First-principles data

## pair of neutral He and Sr atoms in vacuum, lowest state found, referenced to the free atoms
scalar-relativistic MP2 results
remark: not checked against measurements
interaction energy (0.3 Å apart): 684.3 eV
interaction energy (0.35 Å apart): 496.3 eV
interaction energy (0.4 Å apart): 369.3 eV
interaction energy (0.45 Å apart): 277.7 eV
interaction energy (0.5 Å apart): 210.6 eV
interaction energy (0.6 Å apart): 125.3 eV

## pair of neutral Si and Pb atoms in vacuum, lowest state found, referenced to the free atoms
scalar-relativistic MP2 results
remark: not checked against measurements; less sure, as one determinant describes the pair poorly
interaction energy (0.6 Å apart): 959.3 eV

## an isolated pair of neutral Ca and I atoms, lowest electronic state found, relative to the separate atoms
scalar-relativistic LDA results
remark: not checked against measurements
interaction energy (2 Å apart): 1.681 eV
interaction energy (2.2 Å apart): -1.501 eV
interaction energy (2.4 Å apart): -3.005 eV

## pair of neutral Zn and Mo atoms in vacuum, lowest state found, referenced to the free atoms
scalar-relativistic MP2 results
remark: not checked against measurements
interaction energy (0.3 Å apart): 8055.1 eV
interaction energy (0.35 Å apart): 5424.2 eV
interaction energy (0.4 Å apart): 3757.9 eV
interaction energy (0.45 Å apart): 2682.6 eV
interaction energy (0.5 Å apart): 1976.5 eV
interaction energy (0.6 Å apart): 1059.1 eV

## an isolated pair of neutral Kr and Ba atoms, lowest electronic state found, relative to the separate atoms
scalar-relativistic Hartree-Fock results
remark: not checked against measurements
interaction energy (2.4 Å apart): 3.529 eV
interaction energy (2.6 Å apart): 1.993 eV
interaction energy (2.8 Å apart): 1.178 eV
interaction energy (3 Å apart): 0.747 eV
interaction energy (3.25 Å apart): 0.474 eV
interaction energy (3.5 Å apart): 0.331 eV

## an isolated pair of neutral B and Te atoms, lowest electronic state found, relative to the separate atoms
scalar-relativistic ωB97M-V results
remark: not checked against measurements
interaction energy (1.6 Å apart): -1.014 eV
interaction energy (1.8 Å apart): -3.325 eV

## pair of neutral C and Co atoms in vacuum, lowest state found, referenced to the free atoms
scalar-relativistic LDA results
remark: not checked against measurements
interaction energy (0.1 Å apart): 11463.2 eV
interaction energy (0.125 Å apart): 7977.4 eV
interaction energy (0.15 Å apart): 5799.9 eV
interaction energy (0.2 Å apart): 3306.4 eV
interaction energy (0.25 Å apart): 2028.9 eV
interaction energy (0.3 Å apart): 1326.1 eV

## pair of neutral Sc and Pt atoms in vacuum, lowest state found, referenced to the free atoms
scalar-relativistic LDA results
remark: not checked against measurements; lacks spin-orbit coupling, which matters here
interaction energy (1 Å apart): 138.3 eV
interaction energy (1.1 Å apart): 82.97 eV
interaction energy (1.2 Å apart): 48.74 eV
interaction energy (1.3 Å apart): 27.34 eV
interaction energy (1.4 Å apart): 13.82 eV
interaction energy (1.5 Å apart): 5.308 eV

## pair of neutral C and F atoms in vacuum, lowest state found, referenced to the free atoms
scalar-relativistic LDA results
remark: not checked against measurements
interaction energy (0.25 Å apart): 836.0 eV
interaction energy (0.3 Å apart): 580.1 eV
interaction energy (0.35 Å apart): 416.6 eV
interaction energy (0.4 Å apart): 297.7 eV
interaction energy (0.45 Å apart): 210.8 eV
interaction energy (0.5 Å apart): 148.0 eV

## pair of neutral Te and W atoms in vacuum, lowest state found, referenced to the free atoms
scalar-relativistic Hartree-Fock results
remark: not checked against measurements; lacks spin-orbit coupling, which matters here
interaction energy (1.8 Å apart): 11.75 eV
interaction energy (2 Å apart): 3.999 eV
interaction energy (2.2 Å apart): 0.602 eV
interaction energy (2.4 Å apart): -0.738 eV

## pair of neutral Pd and Ag atoms in vacuum, lowest state found, referenced to the free atoms
scalar-relativistic PBE0 results
remark: not checked against measurements
interaction energy (1.4 Å apart): 40.36 eV
interaction energy (1.5 Å apart): 25.85 eV
interaction energy (1.6 Å apart): 16.24 eV
interaction energy (1.8 Å apart): 5.861 eV
interaction energy (2 Å apart): 1.477 eV
interaction energy (2.2 Å apart): -0.338 eV

## pair of neutral As and Rh atoms in vacuum, lowest state found, referenced to the free atoms
scalar-relativistic MP2 results
remark: not checked against measurements
interaction energy (1 Å apart): 164.5 eV
interaction energy (1.1 Å apart): 100.6 eV
interaction energy (1.2 Å apart): 60.57 eV
interaction energy (1.3 Å apart): 35.34 eV
interaction energy (1.4 Å apart): 19.57 eV

## pair of neutral Li and Ru atoms in vacuum, lowest state found, referenced to the free atoms
scalar-relativistic Hartree-Fock results
remark: not checked against measurements
interaction energy (0.1 Å apart): 8973.9 eV
interaction energy (0.125 Å apart): 6184.8 eV
interaction energy (0.15 Å apart): 4475.4 eV
interaction energy (0.2 Å apart): 2622.3 eV
interaction energy (0.25 Å apart): 1705.6 eV
interaction energy (0.3 Å apart): 1163.8 eV

## an isolated pair of neutral Cs and Lu atoms, lowest electronic state found, relative to the separate atoms
scalar-relativistic r²SCAN results
remark: not checked against measurements
interaction energy (1.5 Å apart): 44.73 eV
interaction energy (1.6 Å apart): 31.62 eV
interaction energy (1.8 Å apart): 16.11 eV
interaction energy (2 Å apart): 8.204 eV
interaction energy (2.2 Å apart): 4.097 eV
interaction energy (2.4 Å apart): 1.935 eV

## pair of neutral Ar and Mo atoms in vacuum, lowest state found, referenced to the free atoms
scalar-relativistic LDA results
remark: not checked against measurements
interaction energy (1.2 Å apart): 52.79 eV
interaction energy (1.3 Å apart): 35.28 eV
interaction energy (1.4 Å apart): 23.58 eV
interaction energy (1.5 Å apart): 15.72 eV
interaction energy (1.6 Å apart): 10.43 eV
interaction energy (1.8 Å apart): 4.578 eV

## pair of neutral Mn and Ta atoms in vacuum, lowest state found, referenced to the free atoms
scalar-relativistic ωB97M-V results
remark: not checked against measurements
interaction energy (0.3 Å apart): 10045.2 eV
interaction energy (0.35 Å apart): 6673.6 eV
interaction energy (0.4 Å apart): 4519.2 eV
interaction energy (0.45 Å apart): 3136.4 eV
interaction energy (0.5 Å apart): 2237.1 eV
interaction energy (0.6 Å apart): 1204.7 eV

## pair of neutral Mo and Te atoms in vacuum, lowest state found, referenced to the free atoms
scalar-relativistic ωB97M-V results
remark: not checked against measurements
interaction energy (1.4 Å apart): 52.29 eV
interaction energy (1.5 Å apart): 34.48 eV
interaction energy (1.6 Å apart): 21.69 eV
interaction energy (1.8 Å apart): 7.425 eV
interaction energy (2 Å apart): 1.289 eV
interaction energy (2.2 Å apart): -1.344 eV

## pair of neutral Al and Au atoms in vacuum, lowest state found, referenced to the free atoms
scalar-relativistic Hartree-Fock results
remark: not checked against measurements
interaction energy (1.2 Å apart): 50.66 eV
interaction energy (1.3 Å apart): 32.39 eV
interaction energy (1.4 Å apart): 20.65 eV
interaction energy (1.5 Å apart): 12.90 eV
interaction energy (1.6 Å apart): 7.791 eV
interaction energy (1.8 Å apart): 2.152 eV

## pair of neutral Ti and Rh atoms in vacuum, lowest state found, referenced to the free atoms
scalar-relativistic r²SCAN results
remark: not checked against measurements
interaction energy (0.6 Å apart): 951.6 eV
interaction energy (0.7 Å apart): 531.0 eV
interaction energy (0.8 Å apart): 298.5 eV

## pair of neutral Ge and Kr atoms in vacuum, lowest state found, referenced to the free atoms
scalar-relativistic ωB97M-V results
remark: not checked against measurements
interaction energy (1.2 Å apart): 63.36 eV
interaction energy (1.3 Å apart): 43.18 eV
interaction energy (1.4 Å apart): 29.46 eV
interaction energy (1.5 Å apart): 20.13 eV
interaction energy (1.6 Å apart): 13.78 eV
interaction energy (1.8 Å apart): 6.472 eV

## an isolated pair of neutral P and Tc atoms, lowest electronic state found, relative to the separate atoms
scalar-relativistic ωB97M-V results
remark: not checked against measurements
interaction energy (1.1 Å apart): 63.12 eV
interaction energy (1.2 Å apart): 38.66 eV
interaction energy (1.3 Å apart): 23.41 eV
interaction energy (1.4 Å apart): 13.13 eV
interaction energy (1.5 Å apart): 6.515 eV
interaction energy (1.6 Å apart): 2.311 eV

## an isolated pair of neutral Ne and P atoms, lowest electronic state found, relative to the separate atoms
scalar-relativistic ωB97M-V results
remark: not checked against measurements
interaction energy (0.1 Å apart): 11159.4 eV
interaction energy (0.125 Å apart): 7837.6 eV
interaction energy (0.15 Å apart): 5792.3 eV
interaction energy (0.2 Å apart): 3447.0 eV
interaction energy (0.25 Å apart): 2179.7 eV
interaction energy (0.3 Å apart): 1442.6 eV

## pair of neutral C and K atoms in vacuum, lowest state found, referenced to the free atoms
scalar-relativistic PBE0 results
remark: not checked against measurements
interaction energy (0.8 Å apart): 72.71 eV
interaction energy (0.9 Å apart): 43.20 eV
interaction energy (1 Å apart): 26.12 eV
interaction energy (1.1 Å apart): 16.25 eV
interaction energy (1.2 Å apart): 10.46 eV
interaction energy (1.3 Å apart): 6.968 eV

## pair of neutral Zn and Ta atoms in vacuum, lowest state found, referenced to the free atoms
scalar-relativistic MP2 results
remark: not checked against measurements; lacks spin-orbit coupling, which matters here
interaction energy (1 Å apart): 156.1 eV
interaction energy (1.1 Å apart): 97.51 eV
interaction energy (1.2 Å apart): 61.78 eV
interaction energy (1.3 Å apart): 39.82 eV
interaction energy (1.4 Å apart): 26.15 eV
interaction energy (1.5 Å apart): 17.45 eV

## pair of neutral Ge and Br atoms in vacuum, lowest state found, referenced to the free atoms
scalar-relativistic ωB97M-V results
remark: not checked against measurements
interaction energy (0.25 Å apart): 11325.4 eV
interaction energy (0.3 Å apart): 7341.8 eV
interaction energy (0.35 Å apart): 4885.2 eV
interaction energy (0.4 Å apart): 3412.7 eV
interaction energy (0.45 Å apart): 2442.1 eV
interaction energy (0.5 Å apart): 1778.1 eV

## pair of neutral Ge and Rb atoms in vacuum, lowest state found, referenced to the free atoms
scalar-relativistic r²SCAN results
remark: not checked against measurements
interaction energy (0.7 Å apart): 594.3 eV
interaction energy (0.8 Å apart): 351.5 eV
interaction energy (0.9 Å apart): 220.8 eV
interaction energy (1 Å apart): 144.8 eV
interaction energy (1.1 Å apart): 97.17 eV
interaction energy (1.2 Å apart): 65.87 eV

## pair of neutral C and Zn atoms in vacuum, lowest state found, referenced to the free atoms
scalar-relativistic LDA results
remark: not checked against measurements
interaction energy (0.4 Å apart): 730.1 eV
interaction energy (0.45 Å apart): 524.4 eV
interaction energy (0.5 Å apart): 374.4 eV
interaction energy (0.6 Å apart): 198.4 eV
interaction energy (0.7 Å apart): 112.3 eV
interaction energy (0.8 Å apart): 67.20 eV

## pair of neutral Li and Sc atoms in vacuum, lowest state found, referenced to the free atoms
scalar-relativistic CCSD(T) results
remark: not checked against measurements
interaction energy (0.7 Å apart): 76.37 eV
interaction energy (0.8 Å apart): 50.68 eV
interaction energy (0.9 Å apart): 33.29 eV
interaction energy (1 Å apart): 21.75 eV
interaction energy (1.1 Å apart): 14.30 eV
interaction energy (1.2 Å apart): 9.582 eV

## pair of neutral Cr and Ta atoms in vacuum, lowest state found, referenced to the free atoms
scalar-relativistic CCSD(T) results
remark: not checked against measurements
interaction energy (0.9 Å apart): 205.3 eV

## pair of neutral As and Cs atoms in vacuum, lowest state found, referenced to the free atoms
scalar-relativistic LDA results
remark: not checked against measurements
interaction energy (1.3 Å apart): 65.76 eV
interaction energy (1.4 Å apart): 44.48 eV
interaction energy (1.5 Å apart): 29.78 eV
interaction energy (1.6 Å apart): 19.67 eV
interaction energy (1.8 Å apart): 8.054 eV
interaction energy (2 Å apart): 2.762 eV

## pair of neutral O and Si atoms in vacuum, lowest state found, referenced to the free atoms
scalar-relativistic CCSD(T) results
remark: not checked against measurements
interaction energy (0.35 Å apart): 787.4 eV
interaction energy (0.4 Å apart): 554.4 eV
interaction energy (0.45 Å apart): 401.3 eV
interaction energy (0.5 Å apart): 298.4 eV
interaction energy (0.6 Å apart): 177.9 eV
interaction energy (0.7 Å apart): 114.3 eV

## pair of neutral Al and Hf atoms in vacuum, lowest state found, referenced to the free atoms
scalar-relativistic LDA results
remark: not checked against measurements
interaction energy (0.6 Å apart): 727.9 eV
interaction energy (0.7 Å apart): 423.1 eV
interaction energy (0.8 Å apart): 263.2 eV